Calculated properties

hexagonal Y6MoSb2 [P-62m] | r2SCAN+rVV10 | ⟨V_Bader⟩(Y) 19.5 Å^3 | ⟨V_Bader⟩(Mo) 47.0 Å^3 | ⟨V_Bader⟩(Sb) 42.9 Å^3
rhombohedral RhPd2Pt2 [R-3m] | r²SCAN | Rh–Pt nearest-neighbor distance 2.74 Å | dNN(Pd–Pd) 2.75 Å